formula & space group & theory & result \\
\hline
CoRhAs & Pnma & r2SCAN & interband ε2 (0.5 eV) 41; interband ε2 (0.75 eV) 35; interband ε2 (1 eV) 30; interband ε2 (1.25 eV) 22; interband ε2 (1.5 eV) 22; interband ε2 (2 eV) 19 \\
SrPtSn$_3$ & I4mm & r2SCAN & interband ε2 (0.5 eV) 44; interband ε2 (0.75 eV) 41; interband ε2 (1 eV) 38; interband ε2 (1.25 eV) 22; interband ε2 (1.5 eV) 20; interband ε2 (2 eV) 23 \\
V$_{16}$SiC$_4$ & C2/m & r2SCAN & interband ε2 (0.5 eV) 89; interband ε2 (0.75 eV) 63; interband ε2 (1 eV) 49; interband ε2 (1.25 eV) 41; interband ε2 (1.5 eV) 35; interband ε2 (2 eV) 27 \\
Y$_2$AlSnC & P4/mmm & r2SCAN & interband ε2 (0.5 eV) 28; interband ε2 (0.75 eV) 22; interband ε2 (1 eV) 18; interband ε2 (1.25 eV) 19; interband ε2 (1.5 eV) 17; interband ε2 (2 eV) 19 \\
Sc$_3$RhZn$_8$ & R3m & r2SCAN & interband ε2 (3 eV) 14; interband ε2 (5 eV) 11 \\
Ba2NiPt3Sn4 & P-4m2 & r2SCAN & interband ε2 (0.5 eV) 54; interband ε2 (0.75 eV) 59; interband ε2 (1 eV) 32; interband ε2 (1.25 eV) 24; interband ε2 (1.5 eV) 21; interband ε2 (2 eV) 12 \\
ScTiC2 & P63/mmc & r2SCAN & interband ε2 (3 eV) 7.1; interband ε2 (5 eV) 9.1 \\
ZrPt$_9$Ga$_2$ & P4/mmm & r2SCAN & interband ε2 (3 eV) 19; interband ε2 (5 eV) 9.4 \\